DFT results

Si (#227), sheared along [11-2] on (111), cell otherwise free to relax by RPBE -> true stress in shear at 21% strain 7.29 GPa, true stress in shear at 24.5% strain 7.57 GPa, true stress in shear at 28% strain 7.80 GPa, true stress in shear at 31.5% strain 7.76 GPa, true stress in shear at 35% strain 7.59 GPa
NbN (Fm-3m), in shear on (001) along [110], other stresses relaxed by DFT-r2SCAN (remark: in r2SCAN the structure is unstable, or nearly so, even before it's strained) -> true stress in shear at 38.5% strain 27.4 GPa, true stress in shear at 42% strain 29.0 GPa, true stress in shear at 43.7% strain 29.3 GPa, true stress in shear at 45.5% strain 29.0 GPa
GaN (#186), wurtzite-type, shear along [1-100] on (0001) superimposed on a constant 4 GPa hydrostatic pressure, other stresses relaxed, stress and strain excluding the hydrostatic preload by DFT-PBEsol -> true stress in shear at 1.4% strain 1.27 GPa, true stress in shear at 3.5% strain 3.17 GPa, true stress in shear at 7% strain 6.24 GPa, true stress in shear at 10.5% strain 9.12 GPa, true stress in shear at 14% strain 11.7 GPa, true stress in shear at 17.5% strain 14.0 GPa
AlN (#186), ordered alloy with indium at a site fraction x = 1/8 on the aluminum sublattice, hexagonal wurtzite, P3m1-symmetric Al7InN8 cell with no net charge, shear deformation in the (10-10)[-12-10] system, otherwise stress-free by RPBE -> true stress in shear at 1.4% strain 1.51 GPa, true stress in shear at 3.5% strain 3.73 GPa, true stress in shear at 7% strain 7.26 GPa, true stress in shear at 10.5% strain 10.4 GPa, true stress in shear at 14% strain 13.0 GPa, true stress in shear at 17.5% strain 15.0 GPa
Ge (#227), sheared along [11-2] on (111), cell otherwise free to relax by RPBE -> true stress in shear at 1.4% strain 0.51 GPa, true stress in shear at 3.5% strain 1.24 GPa, true stress in shear at 7% strain 2.35 GPa, true stress in shear at 10.5% strain 3.30 GPa, true stress in shear at 14% strain 4.02 GPa, true stress in shear at 17.5% strain 4.50 GPa
Al (#225), sheared along [1-10] on (111), cell otherwise free to relax by RPBE (remark: past the first instability in r2SCAN) -> true stress in shear at 17.5% strain 3.38 GPa, true stress in shear at 19.6% strain 3.45 GPa, true stress in shear at 21% strain 3.41 GPa, true stress in shear at 22.8% strain 3.29 GPa, true stress in shear at 24.5% strain 3.02 GPa
Ni (#225), sheared along [11-2] on (111), cell otherwise free to relax by DFT-r2SCAN -> true stress in shear at 15.8% strain 6.29 GPa, true stress in shear at 17.5% strain 6.04 GPa
TiSrO3 (#221), cubic perovskite phase, pure shear stress on the (110) plane in the [001] direction by RPBE (remark: in r2SCAN the structure is unstable, or nearly so, even before it's strained) -> true stress in shear at 42% strain 33.3 GPa, true stress in shear at 45.5% strain 33.0 GPa, true stress in shear at 49% strain 32.4 GPa
Ta (#229), sheared along [-1-11] on (112) with all other stress components relaxed to a constant 2 GPa hydrostatic tension, stress and strain in excess of their hydrostatic values by RPBE (remark: past the first instability in r2SCAN) -> true stress in shear at 17.5% strain 5.72 GPa, true stress in shear at 19.1% strain 5.76 GPa, true stress in shear at 21% strain 5.70 GPa, true stress in shear at 24.5% strain 5.10 GPa
Mo (#229), sheared along [-1-11] on the (112) plane with hydrostatic pressure held at 8 GPa, remaining stresses relaxed, stress and strain referenced to the hydrostatically compressed crystal by DFT-PBEsol -> true stress in shear at 1.4% strain 2.16 GPa, true stress in shear at 3.5% strain 5.23 GPa, true stress in shear at 7% strain 9.87 GPa, true stress in shear at 10.5% strain 13.9 GPa, true stress in shear at 14% strain 16.5 GPa, true stress in shear at 17.5% strain 17.5 GPa
Fe (#229), sheared along [1-11] on (110), cell otherwise free to relax by DFT-r2SCAN (remark: functionals differ widely for this metal) -> true stress in shear at 1.4% strain 0.68 GPa, true stress in shear at 3.5% strain 1.62 GPa, true stress in shear at 7% strain 2.50 GPa, true stress in shear at 10.5% strain 3.80 GPa, true stress in shear at 14% strain 4.90 GPa, true stress in shear at 17.5% strain 5.44 GPa
WC (P-6m2), WC-type structure, in shear on (10-10) along [-12-10], other stresses relaxed by RPBE -> true stress in shear at 1.4% strain 3.19 GPa, true stress in shear at 3.5% strain 8.01 GPa, true stress in shear at 7% strain 15.6 GPa, true stress in shear at 10.5% strain 23.0 GPa, true stress in shear at 14% strain 29.4 GPa, true stress in shear at 17.5% strain 34.3 GPa
Cu (Fm-3m), in shear on (111) along [11-2], other stresses relaxed by DFT-PBEsol -> true stress in shear at 15.8% strain 2.44 GPa, true stress in shear at 17.5% strain 2.33 GPa
ZrB2 (#191), AlB2 structure, sheared on the (11-22) plane in the [-1-123] direction, all other stresses zero by RPBE -> true stress in shear at 42% strain 36.3 GPa
TiSi2 (#70), C54 phase, b < a < c, (011)[01-1] shear, all other stress components relaxed by DFT-PBEsol (remark: past the first instability in r2SCAN) -> true stress in shear at 21% strain 21.7 GPa, true stress in shear at 24.5% strain 22.5 GPa, true stress in shear at 28% strain 22.4 GPa, true stress in shear at 31.5% strain 22.0 GPa
TiN (Fm-3m), under a constant hydrostatic pressure of 8 GPa, in shear on (110) along [1-10], other stresses relaxed, stress and strain counted from the hydrostatic state by DFT-r2SCAN (remark: past the first instability in r2SCAN) -> true stress in shear at 14% strain 32.0 GPa, true stress in shear at 17.5% strain 35.1 GPa, true stress in shear at 21% strain 36.1 GPa, true stress in shear at 24.5% strain 35.7 GPa, true stress in shear at 28% strain 34.3 GPa
ZrN (#225), sheared along [110] on (001), cell otherwise free to relax by RPBE -> true stress in shear at 21% strain 23.8 GPa, true stress in shear at 24.5% strain 26.0 GPa, true stress in shear at 28% strain 26.8 GPa, true stress in shear at 31.5% strain 26.3 GPa, true stress in shear at 35% strain 24.0 GPa
Nb (#229), sheared along [-1-11] on (112), cell otherwise free to relax by DFT-r2SCAN (remark: the structure may change to another form before the highest stress) -> true stress in shear at 2.4% strain 0.18 GPa, true stress in shear at 3% strain 0.18 GPa, true stress in shear at 3.5% strain 0.31 GPa, true stress in shear at 5.2% strain 0.89 GPa, true stress in shear at 7% strain 1.62 GPa, true stress in shear at 10.5% strain 3.26 GPa
MgO (#225), sheared along [-1-12] on (111), cell otherwise free to relax by RPBE -> true stress in shear at 1.4% strain 1.28 GPa, true stress in shear at 3.5% strain 3.13 GPa, true stress in shear at 7% strain 5.89 GPa, true stress in shear at 10.5% strain 8.20 GPa, true stress in shear at 14% strain 9.99 GPa
CdTe (#216), sheared along [11-2] on (111), cell otherwise free to relax by DFT-r2SCAN -> true stress in shear at 42% strain 1.95 GPa, true stress in shear at 45.5% strain 2.02 GPa, true stress in shear at 49% strain 2.08 GPa, true stress in shear at 51.3% strain 2.07 GPa, true stress in shear at 52.5% strain 2.08 GPa, true stress in shear at 54.2% strain 2.05 GPa
SiC (#186), 4H phase, sheared along [-12-10] on (10-10), remaining stresses zero by DFT-r2SCAN -> true stress in shear at 1.4% strain 2.93 GPa, true stress in shear at 3.5% strain 7.29 GPa, true stress in shear at 7% strain 14.3 GPa, true stress in shear at 10.5% strain 20.8 GPa, true stress in shear at 14% strain 26.5 GPa, true stress in shear at 17.5% strain 31.4 GPa
TaN (#225), sheared along [1-10] on (110), cell otherwise free to relax by RPBE (remark: in r2SCAN the structure is unstable, or nearly so, even before it's strained) -> true stress in shear at 17.5% strain 18.7 GPa, true stress in shear at 21% strain 17.1 GPa
Ir (Fm-3m), under a constant hydrostatic pressure of 8 GPa, in shear on (111) along [11-2], other stresses relaxed, stress and strain counted from the hydrostatic state by RPBE (remark: past the first instability in r2SCAN) -> true stress in shear at 12.2% strain 18.6 GPa, true stress in shear at 14% strain 19.3 GPa, true stress in shear at 15.2% strain 19.4 GPa, true stress in shear at 17.5% strain 18.9 GPa, true stress in shear at 21% strain 15.1 GPa
GaAs (#216), sheared along [-1-12] on (111), cell otherwise free to relax by DFT-PBEsol -> true stress in shear at 1.4% strain 0.51 GPa, true stress in shear at 3.5% strain 1.30 GPa, true stress in shear at 7% strain 2.71 GPa, true stress in shear at 10.5% strain 4.17 GPa, true stress in shear at 14% strain 5.61 GPa, true stress in shear at 17.5% strain 6.85 GPa